Relaxed structures from a DFT study of the gas-phase ligand exchange Hf(C2H5)F3 + Zn(C2H5)2 → Hf(C2H5)2F2 + Zn(C2H5)F

They can include metastable forms and fragments. Learned potentials proposed many of the starting structures.

The reactants' complex (6 C, 3 F, 15 H, 1 Hf and 1 Zn atoms, singlet), relaxed in ωB97X-D3(BJ):
26
pbc="F F F"
Hf -0.387 -1.358 -0.278
C -2.315 -1.319 -1.332
H -2.994 -2.053 -0.856
H -2.164 -1.68 -2.367
C -2.942 0.084 -1.329
H -2.287 0.821 -1.824
H -3.116 0.447 -0.302
H -3.914 0.116 -1.851
F 0.067 -3.214 -0.465
F -1.015 -0.692 1.42
F 0.51 0.003 -1.32
Zn 1.429 0.646 1.12
C 2.051 -1.244 1.127
H 2.687 -1.183 2.031
H 1.347 -2.046 1.429
C 2.92 -1.706 -0.055
H 2.352 -1.822 -0.994
H 3.404 -2.676 0.141
H 3.712 -0.973 -0.275
C 0.92 2.52 1.224
H 0.899 2.832 2.283
H 1.701 3.136 0.744
C -0.444 2.788 0.565
H -0.734 3.851 0.63
H -0.439 2.518 -0.504
H -1.249 2.204 1.042
